DFT results

| formula | space group | system | theory | result |
|---|---|---|---|---|
| Mg2Cd4ZnSe7 | R3m | - | PBEsol | unit cell dimension a 4.228 Å; length of lattice vector c 72.61 Å; mass density 4.947 g/cc; average nearest-neighbor distance ⟨dNN⟩ 2.566 Å; minimum first-shell distance around Zn 2.442 Å; distance from Zn to its farthest first-shell neighbor 2.534 Å |
| Ni9PtFeMn | Amm2, #38 | - | PBEsol | unit cell dimension a 3.526 Å; lattice parameter b 5.007 Å; length of lattice vector c 15.03 Å; mass density 10.44 g/cc; average nearest-neighbor distance ⟨dNN⟩ 2.456 Å; minimum first-shell distance around Pt 2.503 Å |
| SbCoNi2O6 | R3 | - | PBE+U | unit cell dimension a 5.109 Å; length of lattice vector c 13.66 Å |
| CoZnTe2 | P-4m2 | +1.5% biaxial strain in the (001) plane | PBEsol | unit cell dimension a 4.224 Å; length of lattice vector c 5.772 Å; mass density 6.119 g/cc; average nearest-neighbor distance ⟨dNN⟩ 2.529 Å; minimum first-shell distance around Zn 2.621 Å; distance from Zn to its farthest first-shell neighbor 2.621 Å |